First-principles data

bare (100) face of TiN, reaction triazole → C2H2N3* + H* (by N-H scission, with the H going to the surface's N; triazole = 1,2,4-triazole), 1.16 nm² supercell by r2SCAN+rVV10 (remark: this method missed its lab check on barriers) -> activation barrier relative to the adsorbed state 0.27 eV, transition-state energy referenced to the reactants at infinite separation -0.88 eV
the gas-phase reaction SbMe2(NHtBu) → SbMe2 + NHtBu by a collision-limit estimate on CCSD(T)//PBE0-D3(BJ) (remark: not checked against measurements) -> log10 of the upper limit to the high-pressure-limit rate constant (s⁻¹) at 200 °C -8.4, log10 of the upper limit to the high-pressure-limit rate constant (s⁻¹) at 300 °C -3.5, log10 of the upper limit to the high-pressure-limit rate constant (s⁻¹) at 400 °C -0.1
near-interfacial oxygen vacancy in the SiO2/Si(111) system, depth 2.5 Å from interface 2 into amorphous SiO2, site bonded to 2 Si, EF at VBM(Si), relative to gas-phase O2 molecules by HISS (remark: one site in one model; not checked against measurements) -> formation energy (q = +2) 6.85 eV, formation energy (q = 0) 5.31 eV
the gas-phase protolysis MoO2Br2 + H2O2 → MoO2(OOH)Br + HBr by PBE0-D3(BJ)//ωB97X-D3(BJ) (remark: the same calculation in ωB97M-V missed its lab check on activation energies) -> activation enthalpy at 298 K relative to the separated reactants on the singlet surface 38.8 kJ mol⁻¹